Computed values

ordered Mg0.5Zn0.5Cl2 (space group P2/m)
functional: SevenNet-0+D3(BJ) (machine-learned potential)
formation energy: -1.65 eV/atom

CaMn2Te3 (space group P-3m1)
functional: PBE+D2
remark: not the ground state; doubtful: it includes the strain energy of another functional's geometry
formation energy: -0.56 eV/atom